Calculated properties

Q: What does HISS give for VZrO4 (Pc)?
A: The net spin moment is 0.17 μ_B/atom.

Q: What does AM05 give for theta-manganese mononitride (-3% uniaxial strain parallel to [110])?
A: The net spin moment is 0.00 μ_B/atom.

Task: estimate the PBEsol result for VNbF6 (I4/mmm) ((001) plane strained biaxially by +1.5%).
Answer: net spin moment 0.00 μ_B/atom

Task: estimate the HSE06 result for EuMg2Ag (Cmcm).
Answer: net spin moment 1.84 μ_B/atom

Task: estimate the HISS result for VS2 (vanadium disulfide) (R3m).
Answer: net spin moment 0.33 μ_B/atom

Q: What does PBEsol give for MnScAsO (P4/nmm) (+1% biaxial strain in (001), no Poisson relaxation)?
A: The net spin moment is 0.39 μ_B/atom.

Task: estimate the LDA result for Nb3Ti2N5 (P-6m2).
Answer: net spin moment 0.00 μ_B/atom

Q: What does r2SCAN give for FeTa5 (P4/mmm) ((100) plane strained biaxially by -1.2%)?
A: The net spin moment is 0.10 μ_B/atom.

Task: estimate the HSEsol result for GaNi2Pd (P4/mmm) ((110) plane strained biaxially by -1.6%).
Answer: net spin moment 0.28 μ_B/atom

Q: What does r²SCAN+rVV10 give for Sc2MnAgC (P4/mmm) (+1% uniaxial strain along [001])?
A: The net spin moment is 0.00 μ_B/atom.

Q: What does r²SCAN+rVV10 give for FeAl (iron monoaluminide) (Imma)?
A: The net spin moment is 1.09 μ_B/atom.

Q: What does r²SCAN+SOC give for Al2Fe3Ge (P-3m1) (fixed Fe3Al2Si cell)?
A: The net spin moment is 0.17 μ_B/atom.